Calculated properties

Calculations on an In atom (bonded to 5 O; 2.78 Å from the defect) at interstitial H (charge +1; as a hydroxyl; nearest metals Ga at 2.4 Å, Ga at 2.6 Å, In at 2.7 Å, In at 2.8 Å and In at 2.8 Å) in amorphous InGaZnO4 (a-InGaZnO4) with r2SCAN (remark: not checked against measurements; a learned potential made the glass; without the cell's charged background, about 0.2 eV higher per unit of positive charge; with the core hole its sign may differ) yield an initial-state In 1s core-level shift (CLS) from the mean In binding energy in the defect-free film of 0.35 eV and an initial-state In 1s core-level binding energy shift relative to the same atom in the defect-free structure of 0.11 eV.